Calculated properties

r²SCAN shifted to the HSE06 gap gives thorite (thorium silicate) a n(E ⊥ c) at 589 nm of 1.81 and a c-axis refractive index at 589 nm of 1.86. In the lab, it shows a refractive index of 1.8 (tetragonal, at 589 nm, in the basal plane) and a refractive index of 1.885 (thorite, at 589 nm, along c, synthetic).

r²SCAN shifted to the HSE06 gap gives LiTaO2F2 in P21/c a refractive index n at 3° from [100] (λ = 589 nm) of 1.79, a refractive index for 589 nm light polarised parallel to the b-axis of 1.83 and a refractive index (589 nm, nearly ⊥ ab plane) of 1.95.

r²SCAN shifted to the HSE06 gap gives MgCd2O3 in Cmc21 a refractive index na at 589 nm of 2.14, a refractive index for 589 nm light polarised parallel to the b-axis of 2.14 and a c-axis refractive index at 589 nm of 2.12.

r²SCAN shifted to the HSE06 gap predicts that Mg2ZrO4 in C2/m has a refractive index n at 24° from [100] (λ = 589 nm) of 1.73, a refractive index at 589 nm at 40° to the c axis of 1.84 and a refractive index for 589 nm light polarised parallel to the b-axis of 1.85.

r²SCAN+rVV10 shifted to the HSE06 gap predicts that Bi2CdS4 in C2/m has a refractive index (589 nm, nearly ⊥ ab plane) of 3.63, a refractive index n at 5° from [100] (λ = 589 nm) of 3.71 and a refractive index for 589 nm light polarised parallel to the b-axis of 3.88.

r²SCAN+rVV10 shifted to the HSE06 gap predicts that C14H9CuNO5 in P21 has a refractive index for 589 nm light polarised parallel to the b-axis of 1.82, a refractive index na at 589 nm of 1.83 and a refractive index at 589 nm normal to the ab plane of 1.91.

r²SCAN+rVV10 shifted to the HSE06 gap predicts that NHS7 in Pnma has a refractive index na at 589 nm of 1.99, a refractive index for 589 nm light polarised parallel to the b-axis of 2.35 and a c-axis refractive index at 589 nm of 2.43.

r²SCAN+rVV10 shifted to the HSE06 gap predicts that CsErCdSe3 in Cmcm has a refractive index na at 589 nm of 2.48, a refractive index for 589 nm light polarised parallel to the b-axis of 2.35 and a c-axis refractive index at 589 nm of 2.52.

r²SCAN+rVV10 shifted to the HSE06 gap predicts that barium triselenide in P21212 has a refractive index na at 589 nm of 2.26, a refractive index for 589 nm light polarised parallel to the b-axis of 3.45 and a c-axis refractive index at 589 nm of 3.18.

r²SCAN+rVV10 shifted to the HSE06 gap gives C12H34Cl2N4O2P2Pt in P-1 a principal refractive index at 589 nm (37° from b) of 1.69, a refractive index at 589 nm at 24° to the c axis of 1.72 and a principal refractive index at 589 nm (58° from b) of 1.72.

r²SCAN shifted to the HSE06 gap gives Y4N2Se2S in C2/m a refractive index at 589 nm at 52° to the c axis of 2.53, a refractive index n at 12° from [100] (λ = 589 nm) of 2.61 and a refractive index for 589 nm light polarised parallel to the b-axis of 2.61.

r²SCAN+rVV10 shifted to the HSE06 gap predicts that Cs2CuI2Cl4 in I4/mmm has a n(E ⊥ c) at 589 nm of 2.12 and a c-axis refractive index at 589 nm of 2.60.

r²SCAN+rVV10 shifted to the HSE06 gap predicts that Hg2TcCl8 in C2/m has a refractive index n at 11° from [100] (λ = 589 nm) of 2.14, a refractive index for 589 nm light polarised parallel to the b-axis of 2.22 and a refractive index at 589 nm at 10° to the c axis of 2.28.

r²SCAN+rVV10 shifted to the HSE06 gap predicts that Sc3SBr7 in P3m1 has a n(E ⊥ c) at 589 nm of 2.19 and a c-axis refractive index at 589 nm of 2.09.

r²SCAN shifted to the HSE06 gap gives TmAgHfS4 in Imma a refractive index na at 589 nm of 2.88, a refractive index for 589 nm light polarised parallel to the b-axis of 2.88 and a c-axis refractive index at 589 nm of 2.87.

r²SCAN+rVV10 shifted to the HSE06 gap gives Cs3PrEr2Te6 in C2/m a refractive index at 589 nm normal to the ab plane of 2.62, a refractive index for 589 nm light polarised parallel to the b-axis of 2.84 and a refractive index na at 589 nm of 2.84.